{"compound": "single Rh-for-Ti substitution 1.8 Å under the terminating Si plane of C54 TiSi₂(111)", "system": "c > b > a cell setting", "method": "RPBE on rescaled rev-vdW-DF2 geometries", "remark": "the same calculation in rev-vdW-DF2 missed its lab check on pure metals; the clean surface is partly reconstructed", "Rh_Ti defect formation energy with chemical potentials from solid Rh and solid Ti [eV]": 0.53, "segregation energy relative to the equivalent site 4.7 Å below the surface (negative if this site is favored) [eV]": -0.17}
{"compound": "Ru in place of one Mo atom 5.2 Å below the Mo(111) surface", "method": "r2SCAN+rVV10 on rescaled rev-vdW-DF2 geometries", "remark": "the same calculation in rev-vdW-DF2 missed its lab check on pure metals", "Ru_Mo defect formation energy with chemical potentials from solid Ru and solid Mo [eV]": 0.57}